DFT results

harmonic transition-state theory on r2SCAN+rVV10//rev-vdW-DF2 run on formation of 2 H* from surface-bound H2 on the (10-15) facet of Ru with 2.4 Cp rings per nm² already adsorbed, 1.69 nm² cell (remark: the same calculation in rev-vdW-DF2 missed its lab check on clean surfaces' barriers; the search may have missed a lower arrangement of the layer) finished: log10 of the backward rate constant in s⁻¹ (300 °C, per site at unit coverages) = 7.2, log10 of the reaction probability per collision from the gas (300 °C, if the layer doesn't block it) = 0.0
harmonic transition-state theory on optB88-vdW//rev-vdW-DF2 run on the reaction Al(CH3)3F* + MoO2F* → Al(CH3)2F* + MoO2(CH3)F* on Mo(110) (remark: the same calculation in rev-vdW-DF2 missed its lab check on barriers; a pose with a barely broken bond is lower; close to its periodic image, so may depend on the cell's size; only an estimate, as no saddle converged) finished: log10 of the backward rate constant in s⁻¹ (300 °C, per site at unit coverages) = 6.2
harmonic transition-state theory on RPBE//rev-vdW-DF2 run on surface reaction Si3H8(ad) → SiH3SiH2(ad) + SiH3(ad) on Si-terminated MoSi2(10-11) (hexagonal phase) (remark: a bond is so stretched that an adsorbate may be little more than its pieces; a lower path, on which other bonds change too, may exist; further bonds break past the saddle) finished: log10 of the backward rate constant in s⁻¹ (300 °C, per site at unit coverages) = -4.2
harmonic transition-state theory on RPBE//rev-vdW-DF2 run on SiBrI2* decomposition to SiBrI* + I* on the Si termination of C49-TiSi2(021) in the a < c < b cell setting (remark: the surface itself rearranges; further bonds break past the saddle) finished: log10 of the backward rate constant in s⁻¹ (300 °C, per site at unit coverages) = 4.5
harmonic transition-state theory on r2SCAN+rVV10//rev-vdW-DF2 run on reaction Rh(cod)(Cp)* + O* → Rh(cyclo[CH2CH2CHCHCH2CHCHCH])(Cp)* + OH* on Rh(111), cod: 1,5-cyclooctadiene (remark: the same calculation in rev-vdW-DF2 missed its lab check on barriers; a bond is so stretched that an adsorbate may be little more than its pieces; DFT didn't follow the whole path; the slab's lower magnetic state isn't used) finished: log10 of the backward rate constant in s⁻¹ (300 °C, per site at unit coverages) = -12.3